crystal & symmetry & case & functional & remark & result \\
\hline
NiAl & Pm-3m & Ca_Ni center, chemical-potential range limited by precipitation of the pure elements or by vacancies forming spontaneously, without other compounds as competing phases & optB86b-vdW on r2SCAN geometries & not checked against measurements; may not be converged with the cell's size & solution energy of Ca under Ni-rich conditions, relative to bulk Ca 3.74 eV; solution energy of Ca under Al-rich conditions, relative to bulk Ca 2.67 eV \\
monoclinic ZrO2, space group P21/c, with La on 12.5% and Mo on 6.25% of cation sites & - & 0 GPa, Zr26La4Mo2O64 quasirandom supercell, single configuration & r2SCAN & not checked against measurements; the monoclinic phase is strongly distorted & smallest pseudocubic lattice constant 5.191 Å; intermediate pseudocubic lattice constant 5.233 Å; longest pseudocubic lattice constant 5.499 Å \\
reaction Mo(CH2CHCH2)Cp(CO)2* → Mo(CH2CCH2)Cp(CO)2* + H* on Mo(321) precovered with 10.8 NH per nm² & - & periodic surface cell of 1.67 square nanometres & RPBE//rev-vdW-DF2 & an adsorbed state may be short-lived; it may split as it lands; the reactant is unbound in this method, so this means little & E_TS − E_IS, with the adsorbed reactant as initial state 1.54 eV \\
nitrogen substituting for oxygen together with added hydrogen near the amorphous Al2O3/amorphous InGa3Zn2O8 interface & - & 0.2 Å into the a-InGa3Zn2O8 from interface 1 & HISS & one site in one model; a metastable level in HSE06; the passivant doesn't stay bonded at the defect; includes a wider rearrangement of the stack; an unsure charge correction; its depth differs with its charge; the same calculation in HSE06 missed its lab check & Fermi level above the amorphous InGa3Zn2O8 VBM at which charge states +6 and +5 have equal formation energy 2.45 eV \\
lone Pt atom adsorbed on Ru(0001) with both in-plane lattice constants expanded by 1.5% & - & - & r2SCAN+rVV10 & not checked against measurements & ΔE_hop, easy direction 0.375 eV \\
defect complex V_O + 2 H near the heterointerface of an amorphous SiO2 film on amorphous InGaZnO4 & - & 3.1 Å into the a-InGaZnO4 from interface 2 & r2SCAN & one site in one model; the passivant doesn't stay bonded at the defect; this method missed its lab check & O-H bond length, charge state +4 0.986 Å; O-H stretch harmonic vibrational frequency in the +4 charge state 3353 cm^-1; O-H stretch wavenumber with anharmonic correction, charge +4 3076 cm^-1; harmonic O–²H stretching frequency, charge state +4 2441 cm^-1; anharmonic O-D stretching frequency, charge state +4 2296 cm^-1 \\
Si2H6* → 2 SiH3* step on WSi2(112) (tetragonal, Si-terminated) at an O precoverage of 12.9 atoms per nm² & - & periodic surface cell of 1.24 square nanometres & harmonic transition-state theory on RPBE//rev-vdW-DF2 & the surface itself rearranges; may include a further rebuilding of the surface; only an estimate, as no saddle converged & log10 k_b (s⁻¹ per site, unit coverages) at 300 °C -7.5; log10 of the reactive sticking coefficient at 300 °C, neglecting site blocking by the layer -31.4 \\
slab of GaN with Si3N4-covered polar faces & - & Si atom (bonded to 1 H at 1.48 Å and 4 N at 1.79 to 2.08 Å; bonded to the added H; 1.3 Å into the amorphous Si3N4 from the interface at the N face (000-1) of GaN) at interstitial H (charge -1; 1.0 Å into the amorphous Si3N4 from the interface at the N face (000-1) of GaN) in a stack & PBEsol ΔSCF on HSE06 geometries & atoms' shifts narrowly missed their lab check; one small model of the interface; the frozen core made Si's shifts 12% too large in test molecules & XPS binding-energy shift of Si 2p from the same atom's defect-free value -1.18 eV; Si 2p ΔBE, initial-state part (with defect minus without, same atom) -1.20 eV; final-state component of the Si 2p CLS vs. the same atom in the defect-free cell 0.02 eV \\